DFT results

formula  space group  case  theory  remark  result  measured
BeTe  F-43m  -  HSE06@PBE  -  computed band gap 2.64 eV  band gap 2.8 eV (indirect)
L12 Pd3Fe  -  Sb incorporated on the Fe sublattice, 11.1% Sb  LDA (VWN)  -  density of states within about 0.4 eV of the Fermi level 1.072 states/eV per atom; spin polarisation near the Fermi level -50.47 %; net spin moment of the cell 33.65 μB; largest spin moment on one atom 3.256 μB  -
AgCaSb  Pnma, orthorhombic  (010) surface, 4.6 Å film  PBEsol  -  surface energy 0.82 J/m²  -
IrPt2B2  C2/m  -  PET-OMat-S (machine-learned potential)  without LO-TO splitting  highest zone-center phonon 667 cm⁻¹  -
CaPt2Ga2  I4/mmm  (100) surface, 6.1 Å film  r²SCAN  -  work function 3.87 eV  -
barium thiosilicate  Ama2, orthorhombic  neutral S antisite on the Si site, 28-atom cell  HSE06  -  computed widest gap near the Fermi level 2.368 eV; computed gap between filled and empty levels 2.368 eV  -
TlSe-type GaInTe2  -  -  HSE06  -  computed smallest direct gap 0.229 eV  -
Hg5CdS2Se2Te2  C2, monoclinic  -  PET-OMat-S (machine-learned potential)  -  transverse speed of sound in a polycrystal 1.409 km/s; elastic Debye temperature 149.6 K  -